Simulation summary

crystal, symmetry, system, functional, remark, result, measured
FeCo₂Pt₅Ni₂, "P4/mmm, #123", "copper atom occupying a cobalt lattice site (CuCo), 10% Cu doping", PBEsol, -, DOS within ~0.4 eV of E_F 1.207 states/eV per atom; spin polarisation in the vicinity of the Fermi level -40.48 %; M_tot per cell 46.81 μB; highest spin magnetic moment among all atomic sites 2.893 μB, -
SrCa₄O₅ (010) surface, "C2/m, #12", 6.8 Å thick film, HISS, -, computed E_g^dir 3.852 eV, -
SnSi₃, "P3m1, #156", "arsenic atom occupying a silicon lattice site (AsSi) (site 3 of 9), 1/27 substitution", LDA, -, DOS within ~0.4 eV of E_F 0.188 states/eV per atom, -
Fe₂CuAl₃, -, "(110) slab, approx. thickness 8 Å, Mn instead of the outermost Cu", PBEsol, -, DOS within ~0.2 eV of E_F 0.860 states/eV per atom; spin polarisation in the vicinity of the Fermi level -44.89 %; highest spin magnetic moment among all atomic sites 2.999 μB, -
CrRh2Co, I4/mmm, "(100) surface, 7.4 Å film", PET-OMat-S (machine-learned potential), -, γ_surf 2.44 J/m², -
Sr2PdAl, R3m, "neutral Al-on-Pd antisite, 28-atom cell", vdW-DF3-opt1, doubtful, DOS within ~0.4 eV of E_F 0.842 states/eV per atom, -
RbCrSnSe₄, "Pm, #6", "bismuth atom occupying a tin lattice site (BiSn), 1/4 substitution", PBEsol, -, M_tot per cell 11 μB; highest spin magnetic moment among all atomic sites 2.759 μB, -
NiAl₅, "I4/mcm, #140", "tin atom occupying an aluminum lattice site (SnAl) (10-fold site), 1/40 substitution", r2SCAN+SOC, -, substitutional energy 1.25 eV, -
Sc₂Se, "P3̄m1, #164", "phosphorus atom occupying a selenium lattice site (PSe), 1/9 substitution", r2SCAN, -, unit-cell edge length a 3.645 Å; unit cell dimension c 5.932 Å; mean dopant–neighbour distance over the 6 closest atoms 2.596 Å; lattice volume change on a per-atom basis -0.159 %, -
CrIr₂ (101̄0) surface, "P6̄2m, #189", 12.4 Å thick film, r2SCAN, -, magnetic moment 0.50 Bohr magnetons per atom, -
Mg2Cd3S5, I-4m2, "(100) surface, 4.1 Å film", WC, -, γ_surf 0.48 J/m², -
ZrNi2Sn, P63/mmc, -, r2SCAN, -, unit-cell edge length a 4.247 Å; unit cell dimension c 8.115 Å; mass density 8.578 g/cm^3; nearest-neighbor distance averaged over all atoms 2.611 Å; minimum atomic pair distance r_min 2.560 Å, "ZrNi2Sn (MnCu2Al type (Heusler), Fm-3m): density = 8.82 g/cm³ (X-ray density, X-ray powder diffraction)"